When Cl in an interstitial position in Mo3Si [Pm-3n] (another low site, Cl next to 1 Si and 3 Mo, 1.39 Å from the nearest ideal Si site) is calculated with PBEsol on rescaled r2SCAN geometries (remark: not checked against measurements), the relative energy (above r2SCAN's most stable site, which has Cl next to 1 Si and 3 Mo; without zero-point energy) is 0.08 eV. We ran r2SCAN+rVV10 on rescaled r2SCAN geometries on O in an interstitial position in Ta2C [P-3m1] (another low site, O next to 6 Ta and 2 C, 2.17 Å from the nearest ideal Ta site) (remark: not checked against measurements) and found that its relative energy (above r2SCAN's most stable site, which has O next to 4 Ta; without zero-point energy) is 0.04 eV. We ran r2SCAN+rVV10 on rescaled r2SCAN geometries on C in an interstitial position in Al3Ni2 [P-3m1] (another low site, C next to 5 Al, host Ni displaced off the lattice sites, 0.71 Å from the nearest ideal Ni site) (remark: not checked against measurements) and found that its relative energy (above r2SCAN's most stable site, which has C next to 1 Ni and 4 Al; without zero-point energy) is 0.04 eV. We ran r2SCAN on C in an interstitial position in RuO2 [P4_2/mnm] (another low site, C next to 3 O, host Ru displaced off the lattice sites, 1.12 Å from the nearest ideal Ru site) (remark: not checked against measurements; run without spin, though r2SCAN would give the crystal moments) and found that its relative energy (above r2SCAN's most stable site, which has C next to 4 O; without zero-point energy) is 0.08 eV. When Br in an interstitial position in TiSi [Pnma] (another low site, Br takes a site of Si and pushes that atom out, Br next to 5 Ti and 2 Si, host Si displaced off the lattice sites, 0.59 Å from the nearest ideal Si site) is calculated with RPBE on rescaled r2SCAN geometries (remark: not checked against measurements; the lowest interstitial has a host atom off its site, which may take a high barrier to reach; the small cell strains the interstitial, raising its energy), the relative energy (above r2SCAN's most stable site, which has Br next to 5 Ti and 2 Si, host Si displaced off the lattice sites; without zero-point energy) is 0.02 eV. When O in an interstitial position in Al2Pt [Fm-3m] (another low site, O next to 3 Al, host Pt displaced off the lattice sites, 1.15 Å from the nearest ideal Pt site) is calculated with r2SCAN (remark: not checked against measurements; the lowest interstitial has a host atom off its site, which may take a high barrier to reach), the relative energy (above r2SCAN's most stable site, which has O next to 3 Al, host Pt displaced off the lattice sites; without zero-point energy) is 0.01 eV. When Ar in an interstitial position in TiC [Fm-3m] (another low site, Ar takes a site of C and pushes that atom out, Ar next to 6 Ti and 13 C, host C displaced off the lattice sites, 0.06 Å from the nearest ideal C site) is calculated with RPBE on rescaled r2SCAN geometries (remark: not checked against measurements; the lowest interstitial has a host atom off its site, which may take a high barrier to reach), the relative energy (above r2SCAN's most stable site, which has Ar next to 6 Ti and 4 C, host C displaced off the lattice sites; without zero-point energy) is 0.17 eV.